First-principles data

LAK on r2SCAN geometries predicts that an O atom (bonded to 1 Ga and 3 Zn at 1.89 to 2.04 Å) in InGaZnO4 (amorphous, quench rate = 270 K/ps) (no defects, quench #4) (remark: such values missed their lab check; a learned potential made the glass) has a ¹⁷O NMR quadrupolar coupling parameter C_Q of -2.00 MHz.